According to r2SCAN+rVV10, a surface O atom (bonded to 3 Ru, and to Si of the adsorbate; 0.4 Å above the adsorbate-free surface's top heavy atom) beside the adsorbed product of the step SiMe3(NMe2) → SiMe3* + NMe2* on O(2×2)/Ru(0001) surface with hcp-site O at 1/4 ML coverage (adsorption density 0.99 nm⁻²) (remark: the product may have lower forms) has a min. O-Ru bond distance of 2.15 angstrom, a d_max(O–Ru) of 2.20 angstrom and a surface–adsorbate O–Si bond length of 1.68 angstrom.